First-principles data

InSb3STe2Se3 (space group Cm) was studied in HISS+SOC (remark: doubtful: it includes the strain energy of another functional's geometry), where its energy relative to the composition-weighted average of InSb3STe5 and InSb3SSe5 in their Cm forms equals 0.132 meV per atom.